Computed values

HSE06 hybrid DFT predicts that a slab model of the (100) surface of ZnAuNi<sub>2</sub> (thickness t ≈ 8 Å (ordered-cell indices), Pt substitution at the outermost Au sites) (remark: doubtful: the cells may be in different spin or electronic states, so their differences needn't come from the stated change) has a density of electronic states g(E) within roughly 0.2 eV on either side of the Fermi level of 0.307 states/eV per atom.
r2SCAN+SOC predicts that Bi substituting for Al in perovskite Ti$_{3}$AlC (1 in 8) has a density of electronic states g(E) within roughly 0.4 eV on either side of the Fermi level of 0.723 states/eV per atom.
EAM (force field) predicts that the (100) Cu<sub>4</sub>Pt<sub>2</sub>Co surface (No. 71) (6.7-Å-thick slab) has a specific surface energy of 2.4 J m⁻².
MACE-MPA-0+D3(BJ) (machine-learned potential) gives Ag<sub>Hg</sub> in HgSe (No. 136) (1 of 16 replaced) a substitution energy of 0.2 eV.
r2SCAN meta-GGA predicts that Ni<sub>4</sub>CuAg<sub>4</sub> (No. 12) has a crystal density of 9.831 g/cm3, an average distance from each atom to its closest neighbor of 2.512 Å, a cell parameter a of 9.576 Å, a cell length b of 2.797 Å, a unit cell dimension c of 9.836 Å and a lattice parameter β (conventional cell) of 110.6 degrees.
r2SCAN meta-GGA gives Cl substituting for Se (next to 1 Mg, 3 Pb and 2 Sn) in MgPb2SnSe4 (P-1) (1 in 16) a cell parameter a of 4.157 Å, a cell length b of 7.479 Å, a unit cell dimension c of 7.369 Å, a mean distance between the dopant and its 6 nearest neighbours of 3.149 Å and a volume change per atom of 0.558 %.
MACE-MPA-0 (machine-learned potential) gives Mo substituting for Ag in hcp Ag (P63/mmc) (1 in 36) a substitution energy of 2.6 eV.
r2SCAN meta-GGA predicts that InAgAuCa (No. 216) has a volume per atom of 21 Å³/atom.
r2SCAN meta-GGA predicts that the (100) AlGaAu<sub>2</sub>Ba surface (No. 119) (4.5-Å-thick slab) has a WF of 3.3 eV.
PET-OMat-S (machine-learned potential) predicts that Ag<sub>3</sub>Br<sub>4</sub>Cl (No. 8) has a shear sound speed (polycrystalline) of 1.109 km s⁻¹ and a Debye characteristic temperature from elastic data of 118.3 K.
HISS predicts that Hf<sub>Zr</sub> in MoZr<sub>2</sub>Ge<sub>2</sub> (No. 127) (1 of 12 replaced) has a density of electronic states g(E) within roughly 0.4 eV on either side of the Fermi level of 0.239 states/eV per atom.
DFT (PBEsol) predicts that a slab model of the (110) surface of NbTi (~10 Å thick, outermost Nb replaced by Ta) has a density of electronic states g(E) within roughly 0.2 eV on either side of the Fermi level of 1.777 states/eV per atom.
PET-OMAD-S (machine-learned potential) predicts that Li3Ba2NbN4 (C2/c) has a formation enthalpy of -0.9 eV per atom.
SG4 gives Zn<sub>Ga</sub> (site 3 of 3) in Ga<sub>6</sub>Cu<sub>6</sub>Y (No. 12) (1 of 12 replaced) (remark: doubtful: it includes the strain energy of another functional's geometry) a substitution energy of 0.2 eV.
SevenNet-0 (machine-learned potential) predicts that NiPtCo<sub>4</sub>Fe<sub>6</sub> (No. 99) (remark: doubtful: it relaxed to a cell whose proportions differ from the given one's by over 8%) has a G<sub>Hill</sub> of 47.90 GPa, a Hill Young's modulus E<sub>H</sub> of 125.5 GPa, a C11 of 153.5 GPa, a C12 of 54.58 GPa, a C13 of 112.0 GPa and a C33 of 185.0 GPa.
vdW-DF-cx predicts that Nb<sub>Zn</sub> in rock salt ZnO (1 of 16 replaced) (remark: doubtful: the moment doesn't fit the electron count, so bands are partly filled on this k-mesh) has a net spin magnetic moment per cell of 2.037 μB and a largest on-site spin moment of 1.473 μB.
DFT (PBEsol) predicts that Sn2PtS5Se (Cm) has an effective mass of electrons of 0.74 m_e.
MVS predicts that the (110) Al<sub>3</sub>V<sub>2</sub> surface (No. 213) (9.4-Å-thick slab) has a density of electronic states g(E) within roughly 0.2 eV on either side of the Fermi level of 0.617 states/eV per atom.
r2SCAN meta-GGA predicts that neutral V<sub>Al</sub> in AlIn<sub>5</sub>P<sub>5</sub>Sb (No. 156) (48-atom cell, μ<sub>i</sub> = μ<sub>i</sub>(pure element)) has a defect formation enthalpy ΔH<sub>f</sub> of 4.1 eV.
DFT-LDA gives C substituting for Ge (site 1 of 5) in Ge5Si7 (Pm) (1 in 10) a substitution energy of 1.4 eV.
r2SCAN meta-GGA gives neutral V<sub>F</sub> (5-fold site) in AgCs<sub>2</sub>F<sub>5</sub> (No. 123) (32-atom host supercell) a net spin magnetic moment per cell of 1 μB and a largest on-site spin moment of 0.552 μB.
r2SCAN meta-GGA gives Sn<sub>As</sub> (next to 3 Hf and 3 Ta) in Ta<sub>3</sub>HfC<sub>2</sub>As<sub>2</sub> (No. 156) (1 of 8 replaced) a substitution energy of 2.1 eV.
r2SCAN+D3(BJ) gives a neutral Sn interstitial in Sn3Pt2S10 (P-3m1) (45-atom cell, from the pure elements) (remark: doubtful: the cells may differ in a second way, such as a distortion that only some of them made, so their differences needn't come from the stated change) a defect formation enthalpy ΔH<sub>f</sub> of 1.3 eV.
HSE06 hybrid DFT predicts that Cl<sub>O</sub> in CrLa<sub>2</sub>CaO<sub>6</sub> (No. 148) (1 of 18 replaced) has a net spin magnetic moment per cell of 7 μB and a largest on-site spin moment of 2.479 μB.